CaCu5-type lanthanum pentanickel in P6/mmm, No. 191, neutral vacancy on the La sublattice, 36-atom cell
functional: GGA-PBEsol
average outward breathing displacement of the defect's nearest neighbours: -0.093 angstrom
largest displacement of a host atom: 0.326 angstrom

InGa2Al2Sb5 in Cm, No. 8, neutral antisite Al on the Ga sublattice (site 2 of 2), 30-atom cell
functional: GGA-PBE
average outward breathing displacement of the defect's nearest neighbours: 0.004 angstrom
largest displacement of a host atom: 0.009 angstrom

platinum diarsenide in P-3m1, No. 164, neutral vacancy on the Pt sublattice, 27-atom cell
functional: PBE+D3(BJ)
average outward breathing displacement of the defect's nearest neighbours: 0.136 angstrom
largest displacement of a host atom: 0.154 angstrom

PdNiSi2 in Pmn2_1, No. 31, neutral antisite Pd on the Ni sublattice, 32-atom cell
functional: GGA-PBEsol
average outward breathing displacement of the defect's nearest neighbours: 0.058 angstrom
largest displacement of a host atom: 0.126 angstrom

rutile-type magnesium hydride, neutral vacancy on the H sublattice, 48-atom cell
functional: r2SCAN meta-GGA
average outward breathing displacement of the defect's nearest neighbours: 0.006 angstrom
largest displacement of a host atom: 0.026 angstrom

Hg4TeS3 in P-43m, No. 215, neutral vacancy on the Hg sublattice, 32-atom cell
functional: GGA-PBEsol
average outward breathing displacement of the defect's nearest neighbours: -0.213 angstrom
largest displacement of a host atom: 0.608 angstrom

GeSi5C5Sn in P3m1, neutral Si vacancy (site 2 of 5), 36-atom cell
functional: GGA-PBEsol
average outward breathing displacement of the defect's nearest neighbours: 0.390 angstrom
largest displacement of a host atom: 0.432 angstrom

Ba2SbI in P3m1, neutral I vacancy, 36-atom cell
functional: GGA-PBEsol
average outward breathing displacement of the defect's nearest neighbours: -0.030 angstrom
largest displacement of a host atom: 0.090 angstrom

LaBC in I4mm, No. 107, neutral vacancy on the C sublattice, 24-atom cell
functional: r2SCAN meta-GGA
average outward breathing displacement of the defect's nearest neighbours: -1.338 angstrom
largest displacement of a host atom: 1.338 angstrom

Cu2In2S3Se in C2, No. 5, neutral antisite Se on the S sublattice (site 1 of 2), 32-atom cell
functional: GGA-PBEsol
average outward breathing displacement of the defect's nearest neighbours: 0.105 angstrom
largest displacement of a host atom: 0.164 angstrom

laitakarite (Bi4Se3) in R-3m, neutral Se vacancy (6-fold site), 28-atom cell
functional: PBE+D3(BJ)
average outward breathing displacement of the defect's nearest neighbours: -0.112 angstrom
largest displacement of a host atom: 0.144 angstrom

Zr3WTiC5 in R3m, No. 160, neutral vacancy on the C sublattice (site 5 of 5), 30-atom cell
functional: r2SCAN meta-GGA
average outward breathing displacement of the defect's nearest neighbours: 0.164 angstrom